At the WC level, RbAg3Cl6 [Cmmm] (remark: doubtful: it includes the strain energy of another functional's geometry) shows a heat of formation of -0.78 eV atom⁻¹. According to rSCAN, RbVCl6 [C2/m] (remark: doubtful: it includes the strain energy of another functional's geometry) has a heat of formation of -1.46 eV atom⁻¹. According to PET-OMat-S (machine-learned potential), Zr4RhGa [P4/mcc] has a heat of formation of -0.51 eV atom⁻¹. At the DFT (r2SCAN) level, Tl2Bi2Se5 [P-3m1] (remark: doubtful: it includes the strain energy of another functional's geometry) shows a heat of formation of -0.37 eV atom⁻¹.